transition-state theory on optB88-vdW//r2SCAN+rVV10 gives 3-hexyne adsorbed on bare (0001) face of ruthenium (surface cell area 1.01 nm²) (remark: not checked against measurements) an Arrhenius desorption activation energy of the intact molecule at 250 °C of 3.03 eV, a log10(k_des/s⁻¹) for molecular desorption at 150 °C of -17.3, a log10(k_des/s⁻¹) for molecular desorption at 250 °C of -10.4, a log10(k_des/s⁻¹) for molecular desorption at 350 °C of -5.7 and a log10(k_des/s⁻¹) for molecular desorption at 450 °C of -2.4.

transition-state theory on r2SCAN+rVV10 gives MoOCl4 adsorbed on a full inhibitor layer of bis(dimethylamino)dimethylsilane (bound by SiMe2(NMe2)2 + H* → SiC4H12N* + C2H7N; 2.1 per nm²) on a-SiO2 (4.1 OH/nm²) (surface cell area 1.45 nm²) (remark: not checked against measurements; one patch of a glass that a learned potential made; the adsorbed precursor is ionized, so this holds only at about one per cell; the slab has a lower form; with estimated vibrations) an Arrhenius desorption activation energy of the intact molecule at 400 °C of 0.72 eV, a log10 of the pre-exponential factor for molecular desorption in s⁻¹ at 400 °C of 16.6, a log10(k_des/s⁻¹) for molecular desorption at 250 °C of 9.6, a log10(k_des/s⁻¹) for molecular desorption at 400 °C of 11.2 and a log10(k_des/s⁻¹) for molecular desorption at 550 °C of 12.1.

transition-state theory on HSE06-D3(BJ)//r2SCAN+rVV10 predicts that bis(ethylbenzene)molybdenum adsorbed on a full inhibitor layer of acetylacetone (enol) (bound by Hacac + NH2* → C5H7O2* + NH3; 3.4 per nm²), less one molecule per cell, on amorphous Si3N4 surface with 4.3 NH2 nm⁻² and 4.3 NH nm⁻² (surface cell area 1.16 nm²) (remark: not checked against measurements; crowded by its periodic images; one patch of a glass that a learned potential made; the slab has a lower form; with estimated vibrations) has an Arrhenius desorption activation energy of the intact molecule at 250 °C of 0.78 eV, a log10(k_des/s⁻¹) for molecular desorption at 150 °C of 9.2, a log10(k_des/s⁻¹) for molecular desorption at 250 °C of 11.0 and a log10(k_des/s⁻¹) for molecular desorption at 350 °C of 12.2.

transition-state theory on r2SCAN+rVV10 gives MoOCl4 adsorbed on a full inhibitor layer of butylphosphonic acid (bound by BuPO3H2 → PC4H10O3* + ½ H2; 5.4 per nm²), less one molecule per cell, on bare (110) face of tungsten (surface cell area 1.48 nm²) (remark: not checked against measurements; each molecule is taken to wait as the bound ion; the adsorbed precursor is ionized, so this holds only at about one per cell; the reference layer relaxed to a lower form; with estimated vibrations) an Arrhenius desorption activation energy of the intact molecule at 400 °C of 2.74 eV, a log10 of the pre-exponential factor for molecular desorption in s⁻¹ at 400 °C of 16.6, a log10(k_des/s⁻¹) for molecular desorption at 250 °C of -9.8, a log10(k_des/s⁻¹) for molecular desorption at 400 °C of -3.9 and a log10(k_des/s⁻¹) for molecular desorption at 550 °C of -0.2.

transition-state theory on HSE06-D3(BJ)//r2SCAN+rVV10 gives methoxo(methyl)bis(methylcyclopentadienyl)hafnium adsorbed on a full inhibitor layer of butanethiol (bound by BuSH + OH* → C4H9S* + H2O; 3.3 per nm²) on a-HfO2 (6.7 OH/nm²) (surface cell area 1.19 nm²) (remark: not checked against measurements; one patch of a glass that a learned potential made; with estimated vibrations) an Arrhenius desorption activation energy of the intact molecule at 250 °C of 0.97 eV, a log10(k_des/s⁻¹) for molecular desorption at 150 °C of 7.1, a log10(k_des/s⁻¹) for molecular desorption at 250 °C of 9.4 and a log10(k_des/s⁻¹) for molecular desorption at 350 °C of 10.9.

transition-state theory on optB88-vdW//r2SCAN+rVV10 predicts that bis(cyclopentadienyl)dihydridomolybdenum adsorbed on amorphous Al2O3 with 7.2 OH per nm² (1.11 nm² cell) (remark: not checked against measurements; one patch of a glass that a learned potential made; the slab has a lower form) has an Arrhenius desorption activation energy of the intact molecule at 250 °C of 1.14 eV, a log10(k_des/s⁻¹) for molecular desorption at 150 °C of 3.8, a log10(k_des/s⁻¹) for molecular desorption at 250 °C of 6.4, a log10(k_des/s⁻¹) for molecular desorption at 350 °C of 8.1 and a log10(k_des/s⁻¹) for molecular desorption at 450 °C of 9.4.